First-principles data

Compound	Symmetry	System	Functional	Remark	Result
luzonite-type In₀.₂₅Ga₀.₇₅P	P4̄3m	P interstitial (Pᵢ)	r2SCAN with HSE06 band edges	-	(3+/+) charge transition level above the VBM 0.14 eV; (3+/+) charge transition level below the CBM 1.91 eV; (+/0) charge transition level above the VBM 0.63 eV; (+/0) charge transition level below the CBM 1.42 eV; (0/−) charge transition level above the VBM 1.36 eV; (0/−) charge transition level below the CBM 0.69 eV
ordered Cd₀.₅Zn₀.₅S	Pmc2₁	Al-on-Zn substitution (AlZn)	r2SCAN with HSE06 band edges	-	(+/0) charge transition level above the VBM 2.58 eV; (+/0) charge transition level below the CBM 0.03 eV
BaAuSF	Cmme	K-on-Ba substitution (KBa)	r2SCAN with HSE06 band edges	-	(0/−) charge transition level above the VBM 0.05 eV; (0/−) charge transition level below the CBM 2.31 eV
Al2BiSb	I-42d	interstitial Bi	hybrid DFT (HSE06)	further charges may be stable	(3+/+) charge transition level above the VBM 0.23 eV; (3+/+) charge transition level below the CBM 1.04 eV; (+/0) charge transition level above the VBM 0.55 eV; (+/0) charge transition level below the CBM 0.72 eV; (0/−) charge transition level above the VBM 0.78 eV; (0/−) charge transition level below the CBM 0.48 eV
MgCd2S3	Imm2	Tb on Cd's site	hybrid DFT (HSE06)	4f levels left out	(+/0) charge transition level above the VBM 2.73 eV; (+/0) charge transition level below the CBM 0.05 eV
Y₄Al₂O₉ (yttrium aluminium monoclinic)	P2₁/c	Y interstitial (Yᵢ)	r2SCAN with HSE06 band edges	-	(3+/2+) charge transition level above the VBM 4.74 eV; (3+/2+) charge transition level below the CBM 1.30 eV; (2+/+) charge transition level above the VBM 4.99 eV; (2+/+) charge transition level below the CBM 1.05 eV; (+/0) charge transition level above the VBM 5.19 eV; (+/0) charge transition level below the CBM 0.85 eV
AgIn2AsS2	I-4m2	F on S's site	r2SCAN+rVV10 with HSE06 band edges	-	(+/0) charge transition level above the VBM 0.79 eV; (+/0) charge transition level below the CBM 0.01 eV
4H-carborundum	-	O–Ge complex (OC–GeSi)	DFT (r2SCAN)	-	(2+/+) charge transition level above the VBM 1.42 eV; (+/0) charge transition level above the VBM 1.80 eV